crystal  space group  functional  result
C$_4$H$_2$N$_5$O$_6$Rb  Pc  r2SCAN+rVV10  energy above the ground-state hull 517 meV per atom; energy of cohesion 4.74 eV per atom; crystal density 2.37 g/cm³
NpPu2F11  Ibam  r2SCAN+U  number of electrons in occupied 6d states per Np atom 1.1; DOS-weighted average of E − E$_F$ over occupied Np 6d states -6.32 eV; number of electrons in occupied 5f states per Np atom 3.5; DOS-weighted average of E − E$_F$ over occupied Np 5f states -2.81 eV; number of electrons in occupied 6d states per Pu atom 1.0; DOS-weighted average of E − E$_F$ over occupied Pu 6d states -5.98 eV